Simulation summary

Na2Si6O13 (Aea2) by r²SCAN → shear modulus 29 GPa, tensile modulus 73 GPa